Compound & System & Theory & Remark & Result \\
\hline
one added water molecule (whole or as two hydroxyls) in amorphous Ga-Zn oxide (Ga:Zn = 1:1) & at a site beside a void where it rests at charge 0 as two hydroxyls, with O bonded to Zn at 1.96 Å, Zn at 2.02 Å, Zn at 2.14 Å, and O bonded to Zn at 1.95 Å, Zn at 1.99 Å, Zn at 2.35 Å, Fermi level at the conduction band minimum, against water vapour & DD-PBE0 & a learned potential made the glass; not checked against measurements, and a related check on crystals missed; without dispersion; one site in one model & defect formation energy, q = 0 -0.36 eV \\
Ru(0001) slab with adsorbed cyclo[C(C(C)(CH$_2$))CH(O)CHC(C)CHCH] & - & RPBE//rev-vdW-DF2 & the same calculation in rev-vdW-DF2 missed its lab check & formation energy E$_f$ with respect to gaseous CH$_4$, H$_2$O and H$_2$ 13.94 eV \\
near-interface oxygen vacancy in a-Al$_2$O$_3$/a-InGaZn$_4$O$_7$ & z = 6.4 Å into a-InGaZn$_4$O$_7$ (z = 0 at interface 1), bonding neighbors: 1 Ga, 1 In, 2 Zn, E$_F$ = 0 at the a-InGaZn$_4$O$_7$ VBM, O$_2$ molecules as chemical potential reference & r2SCAN & one site in one model; not converged with the cell's size; a lower structure may be missing; not checked against measurements & formation energy (q = +2) 0.90 eV \\
interstitial O in amorphous In-Ga oxide (In:Ga = 1:5) & at a site where it rests at charge 0 as a peroxide ion, with O bonded to Ga at 1.88 Å, In at 2.13 Å, and O bonded to Ga at 1.86 Å, Fermi level at the conduction band minimum, against ½O2 & HISS & a learned potential made the glass; not checked against measurements, and a related check on crystals missed; one site in one model; includes a lasting rearrangement of the glass & defect formation energy, q = -2 -2.45 eV \\